TiN (titanium nitride) [Fm-3m], free-standing 1.21 nm diameter [110] nanowire, 36 atoms per repeat, as Ti18N18 | PBEsol on rescaled r2SCAN geometries | g(EF), electronic density of states per atom at the Fermi level 0.382 states/(eV atom)
2 Ir atoms clustered on an α-cristobalite SiO2(101) surface having 4.9 single surface hydroxyls (one OH per Si) per nm², lowest heaped or upright form | r2SCAN+rVV10 | r_min(Ir-Ir) within the cluster 2.24 angstrom | shortest distance to a surface O atom 2.18 angstrom | net atomic charge summed over the cluster, Bader method 0.07 e | cluster-projected net spin moment, Hirshfeld scheme 3.9 μB | cluster adhesion energy referenced to the unrelaxed gas-phase cluster in its supported shape (positive means bound) 1.63 eV
clean (110) surface of molybdenum, Cl atom (bonded to Mo, and to 2 Mo of the surface) of intact adsorbed MoO2Cl2, coverage 0.89 per nm² | r2SCAN ΔSCF on r2SCAN+rVV10 geometries (remark: its lab check passed, but had no case like this; partly dissociated, with a bond stretched by over 18%; at best metastable, as a reacted form is lower) | Cl 2p3/2 core-electron binding energy (CEBE) from EF on a scale anchored to one measured line 198.89 eV
H⁺ dissociation from C6H16NO3⁺ (the conjugate acid of C6H15NO3) in aqueous medium, ligand, in any protonation state: triethanolamine | DLPNO-CCSD(T)/CBS//B3LYP-D4 plus ωB97M-V/SMD solvation with no outer waters and a literature proton hydration energy (remark: the same calculation in ωB97M-V/SMD missed its lab check; the method's mean absolute error on like measurements is 3.2 log units) | pK_a at 25 °C 11.5
the gas-phase dissociative ionization e⁻ + ClOF → ClF⁺ + O + 2 e⁻ | CCSD(T)//ωB97X-D3(BJ) (remark: not checked against measurements) | minimum energy thermochemically required for the reaction at 0 K 14.20 eV
aqueous conversion of [Mn(NO3)(H2O)5]⁺ (octahedral, sextet, ligand bound by 1 O) to [Mn(NO3)(H2O)4]⁺ (octahedral, sextet, ligand bound by 2 O), balanced by liquid water; ligand, in any protonation state: nitrate | LC-ωPBE-D3(BJ)/SMD//B3LYP-D4 with no outer waters (remark: not checked against measurements) | ΔG⦵ at 25 °C -4.1 kJ/mol
RhSi [Pnma], free-standing 0.43 nm diameter [100] nanowire, 6 atoms per repeat, as Rh3Si3, 300 K, current along the wire | RPBE on rescaled r2SCAN geometries (remark: not checked against measurements; partly reconstructed from the ideal cut) | G_ball (ΔEF = -0.2 eV) 0.971 G₀ | G_ball (ΔEF = -0.1 eV) 0.993 G₀ | G_ball (ΔEF = +0.1 eV) 0.999 G₀ | G_ball (ΔEF = +0.2 eV) 0.974 G₀
gas-phase reaction Ru(EtCp)(dmpd) + NH3 → Ru(dmpd)(NH2) + EtCpH, dmpd: 2,4-dimethylpentadienyl | ωB97M-V//PBE0-D3(BJ) (remark: not checked against measurements; the saddle lies below the separated products; the barrier from the reactants' complex may be much higher) | one-step barrier height in enthalpy at 298 K with respect to the free reactants 200.5 kJ/mol | Gibbs free energy of activation at 298 K and 1 bar (one step, relative to separated reactants) 248 kJ/mol | Gibbs free energy of activation at 500 K and 1 bar (one step, relative to separated reactants) 281 kJ/mol | Gibbs free energy of activation at 700 K and 1 bar (one step, relative to separated reactants) 314 kJ/mol